| Formula | Symmetry | Method | Remark | Result |
|---|---|---|---|---|
| ScNbO₄ | No. 15 | DFT-r2SCAN | doubtful | harmonic mean of the directional hole effective masses 2.447 m_0 |
| TeAsI | No. 156 | r²SCAN+D3(BJ) | - | calculated VBM–CBM gap 1.18 eV |